Formula; System; Method; Remark; Ionization potential [eV]
MoW₃S₂Se₆; two-dimensional crystal, biaxial strain ε∥ = -1.5%; PW91; doubtful; 5.12
ZrPtS₂Se₂; two-dimensional crystal, uniaxial strain of +4.5% parallel to the shortest primitive vector, no Poisson relaxation; MS2; doubtful; 6.14